First-principles data

* dhcp Al in P63/mmc, (0001) surface, 11.8 Å film: DFT-LDA work function φ 4.40 eV; vs experiment: Al (fcc, Fm-3m): work function 4.17 eV (polycrystal, mean of 3 measurements)
* FeNiB2 in Pmc21, (010) surface, 11.7 Å film: GGA-PBEsol (remark: doubtful) specific surface energy 3.16 J/m2